| Crystal | Space group | Functional | Result |
|---|---|---|---|
| ScMgZr₂ | P4mm, tetragonal | r²SCAN | plasma energy ħω_p 2.81 eV; root-mean-square Fermi velocity 2.51 ×10⁵ m/s; interconnect figure of merit ρλ 17.7 ×10⁻¹⁶ Ω m²; min. plasma freq. 1.91 eV; maximum Drude plasma frequency 3.17 eV; ρ_0λ along the best axis 13.9 ×10⁻¹⁶ Ω m² |
| TiNiCuGa | F-43m, cubic | r²SCAN | unscreened Drude plasma energy 3.23 eV; lowest plasmon frequency 15.50 eV; interband absorption edge 0.41 eV; absorptance averaged over the solar spectrum in the opaque limit 49 %; T_vis of a 10 nm film 29 %; mean imaginary part of the interband dielectric function from 800 to 2500 nm 32 |
| La₈GeP₃Te₄ | R-3m, rhombohedral | r2SCAN+rVV10 | plasma energy ħω_p 3.31 eV; root-mean-square Fermi velocity 5.68 ×10⁵ m/s; interconnect figure of merit ρλ 26.4 ×10⁻¹⁶ Ω m²; min. plasma freq. 2.76 eV; maximum Drude plasma frequency 3.55 eV; ρ_0λ along the best axis 23.3 ×10⁻¹⁶ Ω m² |
| Y₄Pd₅Pt | C2/m, monoclinic | r²SCAN | bulk resistivity times mean free path along the axis where the product is largest 25.1 ×10⁻¹⁶ Ω m² |